harmonic transition-state theory on optB88-vdW//rev-vdW-DF2 run on reaction Ir(hfac)(CO)2* → Ir(CO)2* + hfac* on Ir(111) precovered with 7.4 Si per nm², 1.61 nm² cell, hfac: hexafluoroacetylacetonate (remark: the same calculation in rev-vdW-DF2 missed its lab check on clean surfaces' barriers; only an estimate, as no saddle converged; may be too fast, as any rise to the separated fragments isn't counted) finished: log10 of the reaction probability per collision from the gas (300 °C) = 0.0